Computed values

Crystal  Symmetry  Case  Method  Result  experiment
tetragonal AlPO<sub>4</sub>  I-4  -  GW (G0W0 from LDA)  computed electronic band gap 9.03 eV  AlPO4 (phase not stated): optical gap = 8.1 eV
monoclinic Y<sub>6</sub>C<sub>3</sub>Se<sub>2</sub>S  C2/m  +1% isotropic strain within the (001) plane  r2SCAN meta-GGA  wavenumber of the lowest-lying optical phonon at the Brillouin zone centre (negative if imaginary) 117.5 cm⁻¹  -
hexagonal Hf<sub>2</sub>ScN  P6<sub>3</sub>/mmc  -  MS1  density of states within about 0.2 eV of the Fermi energy 0.791 states/eV per atom  -
rhombohedral Ca<sub>2</sub>Rh<sub>3</sub>As  R-3m  -  DFT-LDA  computed electronic band gap 0.00 eV  -